{"formula": "(110) TiRh5Ga4 surface", "sg": "P4/mmm", "case": "4.2 Å slab", "xc": "r²SCAN", "work function φ [eV]": 4.63}
{"formula": "millerite (NiS)", "sg": "R3m", "case": "(11-20) face, 14.1 Å slab", "xc": "r²SCAN", "work function φ [eV]": 5.44}
{"formula": "(101) La4YGa5 surface", "sg": "P4/mmm", "case": "14.4 Å slab", "xc": "r²SCAN", "work function φ [eV]": 3.30}
{"formula": "(110) Ti2VSn surface", "sg": "P4/mmm", "case": "9.3 Å slab", "xc": "r²SCAN", "work function φ [eV]": 4.55}